r²SCAN+rVV10 gives an isolated slab with 4 metal-atom layers built from bulk P21/c HfO2 in the (010) orientation (without adsorbed species) (remark: not checked against measurements; it may have no barrier to the lower form; only metastable) a surface formation energy (mean of both faces) of 2.45 J m⁻², a total energy relative to the bulk m-phase (P21/c) of 1006.7 meV per cation, a relative energy (vs. this slab's lowest-energy structure found) of 355 meV per cation and an abs(E_vac(top face) − E_vac(bottom face)) of 0.01 eV.
HSE06 on r²SCAN+rVV10 geometries predicts that a freestanding Hf0.5Zr0.5O2 membrane with (100) faces and 6 cation layers, derived from the polar oIII polymorph (Pca2_1) ([001] polar axis, layer-by-layer Hf/Zr ordering, biaxial strain ε = +1.5%, adsorbate-free) (remark: not checked against measurements; it may have no barrier to the lower form; only metastable) has a surface formation energy (mean of both faces, relative to the equally strained crystal) of 1.44 J m⁻², an E_rel (ref. bulk m-phase, P21/c, at zero strain) of 481.9 meV per cation and a vacuum level offset ΔE_vac (positive polar face minus negative polar face) of -0.17 eV.
one-shot HSE06 on r²SCAN+rVV10 orbitals and geometries gives a freestanding ZrO2 membrane with (011) faces and 8 cation layers, derived from the polar oIII polymorph (Pca2_1) (c-axis polarization, 1×2 surface periodicity, positive face gaining and negative face losing 1 O²⁻ per 76 Å²) (remark: not checked against measurements) a surface formation energy (mean of both faces) of 1.46 J m⁻², a total energy relative to the bulk m-phase (P21/c) of 493.4 meV per cation and an E(parent bulk) − E(monoclinic P21/c bulk) of 62.4 meV per cation.